Calculated properties

crystal & symmetry & theory & result \\
\hline
La2Pd2Au & P4/mbm, No. 127 & r²SCAN & unsigned quadrupole coupling constant (QCC) of Pd 182 MHz; highest nuclear quadrupole resonance frequency of palladium 52.8 MHz \\
Cu2Co(AsO4)2 & P-1, No. 2 & r2SCAN+U & unsigned quadrupole coupling constant (QCC) of Co 77.6 MHz; highest nuclear quadrupole resonance frequency of cobalt 15.8 MHz; electric field gradient (EFG) V_zz at arsenic nuclei -6.31 ×10²¹ V/m²; quadrupole asymmetry parameter for arsenic 0.67; unsigned quadrupole coupling constant (QCC) of As 47.5 MHz; highest nuclear quadrupole resonance frequency of arsenic 25.5 MHz \\
Cs3RuOF5 & I4mm, No. 107 & r²SCAN & unsigned quadrupole coupling constant (QCC) of O 2.65 MHz; highest nuclear quadrupole resonance frequency of oxygen 0.795 MHz \\
Na2Ba6Nb2O9(PO4)2 & P-3m1, No. 164 & r²SCAN & unsigned quadrupole coupling constant (QCC) of Nb 9.47 MHz; highest nuclear quadrupole resonance frequency of niobium 1.58 MHz; electric field gradient (EFG) V_zz at phosphorus nuclei -1.51 ×10²¹ V/m²; quadrupole asymmetry parameter for phosphorus 0.00 \\
PuReB2 & Pnma, No. 62 & r²SCAN & unsigned quadrupole coupling constant (QCC) of B 0.396 MHz; highest nuclear quadrupole resonance frequency of boron 0.213 MHz \\
calcium pentafluoroaluminate & Immm, No. 71 & r²SCAN & unsigned quadrupole coupling constant (QCC) of Al 7.04 MHz; highest nuclear quadrupole resonance frequency of aluminum 1.95 MHz \\
Na4BiSb3Te8 & R-3m, No. 166 & r2SCAN+rVV10 & unsigned quadrupole coupling constant (QCC) of Sb 20.5 MHz; highest nuclear quadrupole resonance frequency of antimony 6.06 MHz \\
LaMgZn17 & R3m & r²SCAN & unsigned quadrupole coupling constant (QCC) of Mg 2.34 MHz; highest nuclear quadrupole resonance frequency of magnesium 0.701 MHz \\
sodium bis(oxalato)borate & Cmcm, No. 63 & r²SCAN & unsigned quadrupole coupling constant (QCC) of B 0.481 MHz; highest nuclear quadrupole resonance frequency of boron 0.242 MHz \\
Cs2TiSnO4 & Pmmn, No. 59 & r²SCAN & unsigned quadrupole coupling constant (QCC) of Ti 23.6 MHz; highest nuclear quadrupole resonance frequency of titanium 5.02 MHz; electric field gradient (EFG) V_zz at tin nuclei -26.5 ×10²¹ V/m²; quadrupole asymmetry parameter for tin 0.78 \\
Co5Al2GeB2 & P4/mbm, No. 127 & r²SCAN & unsigned quadrupole coupling constant (QCC) of Ge 26.7 MHz; highest nuclear quadrupole resonance frequency of germanium 4.46 MHz; electric field gradient (EFG) V_zz at boron nuclei -0.57 ×10²¹ V/m²; quadrupole asymmetry parameter for boron 0.53; unsigned quadrupole coupling constant (QCC) of B 0.559 MHz; highest nuclear quadrupole resonance frequency of boron 0.292 MHz \\
Rb3CuMn2Br9 & P-3m1, No. 164 & r2SCAN+U+rVV10 & unsigned quadrupole coupling constant (QCC) of Mn 0.675 MHz; highest nuclear quadrupole resonance frequency of manganese 0.202 MHz \\